Simulation summary

manganous ferrite in Cmcm was studied in r2SCAN+U, where its theoretical density equals 5.42 g cm⁻³ and its energy relative to competing phases equals 83 meV per atom. Experimentally, MnFe2O4 (spinel, Fd-3m) has a density of 5 g/cm³ (293 K).
Within r²SCAN, Ti2FeRu5B2 in P4/mbm is found to have a bulk modulus of 264 GPa.
Within r²SCAN, Cr7Ge in R-3m is found to have a theoretical density of 6.95 g cm⁻³, an energy relative to competing phases of 20 meV per atom, a cohesive energy per atom of 3.52 eV per atom and a density of states at the Fermi energy of 0.33 per eV per atom.
Cu2Ta4O11 in C2/c was studied in r²SCAN, where its enthalpy of formation equals -2.60 eV per atom.
CaZn3Fe8O16 in C2 was studied in HSE06 (remark: the magnetic order is undecided), where its net magnetic moment μ equals 1.07 μB per atom.
Ti2MnCo in Fm-3m (double counting: fixed, bands: pbesol, kelvin: 600) was studied in PBEsol+DMFT at 600 K with a fixed double counting, paramagnetic, where its energy gap from paramagnetic DMFT equals 0.0 eV, its m*/m_DFT from DMFT equals 1.34, its γ_DMFT per f.u. equals 6.4 mJ/(mol K²), its DMFT persistent local moment equals 0.18 μ_B and its largest instantaneous local magnetic moment along one axis from DMFT equals 1.81 μ_B.
PoTeSe (001) in P2_1/m was studied in r2SCAN+rVV10, where its ionization energy equals 5.16 eV.
ordered Zr0.5Ti0.5F3 in Fm-3m was studied in r2SCANh, where its calculated minimum vertical gap between the valence and conduction bands equals 1.47 eV, its theoretical density equals 3.02 g cm⁻³ and its energy relative to competing phases equals 33 meV per atom.
Within r²SCAN, Ti2Zn3Si in Pmc2_1 is found to have a theoretical density of 6.11 g cm⁻³, an energy relative to competing phases of 59 meV per atom, a cohesive energy per atom of 3.45 eV per atom and a density of states at the Fermi energy of 0.35 per eV per atom.
GeBi2Po2Te2 in R-3m was studied in r2SCAN+D4, where its enthalpy of formation equals -0.15 eV per atom.
Within r2SCAN+rVV10, Ge2WSe7 in P2 is found to have a theoretical density of 5.51 g cm⁻³, an energy relative to competing phases of 34 meV per atom and a cohesive energy per atom of 3.87 eV per atom.
Within r2SCAN+rVV10, Cu2MnHfS4 in Pmc21 is found to have a theoretical density of 5.65 g cm⁻³, an energy relative to competing phases of -4 meV per atom and a cohesive energy per atom of 4.89 eV per atom.
Within r2SCAN+U, Ni2PtO4 in P4_122 (remark: not an altermagnet) is found to have a current spin polarization P (maximized over direction) of 0.00 %, a maximum altermagnetic spin splitting of 0.00 eV and an average altermagnetic (AM) splitting of opposite-spin bands of 0.000 eV.
Within r²SCAN, FeCoAs2 in Cm is found to have a volume per atom of 17.1 A^3/atom.
Ba2InF7 in P21/c was studied in r²SCAN, where its energy relative to competing phases equals 6 meV per atom.
BaCrAs in P4/nmm was studied in r2SCAN+rVV10, where its theoretical density equals 5.74 g cm⁻³, its energy relative to competing phases equals 116 meV per atom, its cohesive energy per atom equals 3.79 eV per atom and its density of states at the Fermi energy equals 0.08 per eV per atom.
InSn3Sb in R3m was studied in r2SCAN+rVV10, where its calculated E_gap equals 0.00 eV.
Hf2Mn3Al in R-3m was studied in r²SCAN, where its bulk modulus equals 97 GPa.
Within r²SCAN, V5Mn2Zn3 in Pmma is found to have a site magnetic moment (max.) of 3.08 μ_B, a J_s of 0.06 T and a spin polarization ratio at the Fermi energy (absolute value) of 4 %.
Within the relaxation of a second structure type (r2SCAN), wurtzite lithium chloride is found to have an E_g(rock salt) − E_g(starting phase) at the DFT level of 0.61 eV and a volume change on transformation to the rock-salt structure of -18.3 %.
Within r²SCAN, WMo3 in Fm-3m is found to have an enthalpy of formation of 0.00 eV per atom.
low-temperature germanium disulphide in Fdd2 was studied in r2SCAN+rVV10, where its enthalpy of formation equals -0.39 eV per atom. In experiments on GeS2 (phase not stated), the formation enthalpy is -125.4 kJ/mol (298 K).
Sr2Co2ScN3 in Cmc2_1 was studied in r²SCAN, where its calculated E_gap equals 0.12 eV.
Mn3Al2Si in C2/m was studied in r²SCAN, where its shear modulus μ equals 88 GPa and its Young's modulus equals 209 GPa.